Calculated properties

## V_O in a-In-Zn-O (In:Zn = 1:3), 153-atom supercell, sample 1
HISS results
remark: a learned potential made the glass; not checked against measurements
percolation threshold energy for long-range hopping above the most stable site, charge state +2: 1.17 eV

## amorphous Si3N4 with 4.3×10¹⁴ cm⁻² NH2 and 4.3×10¹⁴ cm⁻² NH, reaction N-H* + HfCl4 → N-HfCl3* + HCl at a full inhibitor layer of butanoic acid (bound by nPrCOOH + NH2* → C4H7O2* + NH3; 4.3 per nm²), less one molecule per cell,, lateral cell area 1.16 nm², under 10 Pa of gas
transition-state theory on HSE06-D3(BJ)//r2SCAN+rVV10 results
remark: not checked against measurements; its edge-sharing tetrahedra may be unusually reactive; one patch of a glass that a learned potential made; the slab has a lower form; with estimated vibrations
common logarithm of the net per-site reaction rate in s⁻¹ at 150 °C, competition from other reactions ignored: -7.2
common logarithm of the net per-site reaction rate in s⁻¹ at 250 °C, competition from other reactions ignored: -3.3
common logarithm of the net per-site reaction rate in s⁻¹ at 350 °C, competition from other reactions ignored: -1.3

## B-ditantalum pentoxide, interstitial chromium atom (Cr_{i})
DD-RSH-CAM results
remark: a lower state may be missing; less sure for a partly filled d or f shell; an unsure finite-size correction; a charge may not be stable; this method missed its lab check
transition level ε(+5/+4) measured from the VBM: 0.95 eV
transition level ε(+5/+4) measured down from the CBM: 4.71 eV

## C [Fd-3m], Pt on C's site, charge +1, 1 unpaired electron
DFT (r2SCAN) results
remark: rough, as its electronic state depends on the k-points
d_Pt–C (4 nearest C): 1.86 angstrom

## hydrogen-passivated Si(100)-2×1 surface with a single H on every dimer atom, C atom (in C2HF3O2; bonded to 3 F and C) of reacted CF3COOH (inserted into a surface Si-Si bond), adsorbate coverage of 0.85 per nm²
r2SCAN on r2SCAN+rVV10 geometries results
remark: other products may be lower
Bader charge on C in the ground state: 1.85 e

## polar dissociation of an isolated TiOBr molecule to TiBr⁺ and O⁻ by electron impact
B2GP-PLYP-D3(BJ)//ωB97X-D3(BJ) results
remark: not checked against measurements
thermochemical threshold at 0 K: 12.75 eV

## polar orthorhombic (Pca21) ZrO2 with Ga on 6.25% of the cation sites and Nb on 6.25% of the cation sites, stress-free, one quasi-random Zr28Ga2Nb2O64 cell, uniform polarization reversal with oxygen crossing the cation planes, through Pbcm
r2SCAN+rVV10 results
transition-state volume per cation: 32.66 Å³
calculated electronic band gap (at the transition state): 3.71 eV

## α-Al2O3(0001), hydroxylated, 15.3 bridging OH groups/nm², reaction O-H* + O-ZnEt* → (O)2Zn* + C2H6 (later ligand exchange; following O-H* + ZnEt2 → O-ZnEt* + C2H6; the grafted Zn is bonded to one O and two OH of the surface), 1.37 nm² surface cell
ωB97M-V//r2SCAN+rVV10 results
remark: not checked against measurements
reaction energy to the separated products: 0.40 eV
E_rxn, adsorbed final state, no desorption: 0.11 eV
desorption energy of the gas-phase product: 0.29 eV

## HfSiO4 (amorphous), reaction Hf-O + NH3 → Hf-NH2 + H-O of one molecule with one Hf-O bond, single 1.93 Å bond picked for low TS energy, attacked Hf 6-fold coordinated by O, leaving O 2-fold coordinated by Hf, bond angle at that O 144°
r2SCAN+rVV10 results
remark: a learned potential made the glass; the attacked bond doesn't fully break
calculated band gap E_g at Γ for the transition structure: 4.66 eV
calculated Γ-point band gap of the product supercell: 4.67 eV

## reaction Co(acac)3(g) + 2 SiCl4(g) + 5/2 H2(g) → CoSi2(s) + 2 CH2CO(g) + 7/2 C2H4(g) + 4 CO(g) + 8 HCl(g), acac: acetylacetonate
ωB97M(2) with measured sublimation enthalpies and rev-vdW-DF2's formation energy of the solid results
remark: the same calculation in ωB97M-V missed its lab check
reaction enthalpy ΔH at T = 298 K: 13.59 eV

## AlH2Cl adsorbed on Ir(111)
r2SCAN+rVV10//rev-vdW-DF2 results
remark: the same calculation in rev-vdW-DF2 missed its lab check; a bond is so stretched that an adsorbate may be little more than its pieces
adsorption energy ΔE_ads (exothermic negative): -4.77 eV
formation energy (reference species: Al(s), HCl(g), H2(g)): -4.87 eV

## gas-phase dissociative ionization e⁻ + NiCl2(NCMe) → NiCl(NCMe)⁺ + Cl + 2 e⁻, NCMe: acetonitrile
r2SCAN-D4//ωB97X-D3(BJ) results
remark: not checked against measurements
thermochemical threshold at 0 K: 10.71 eV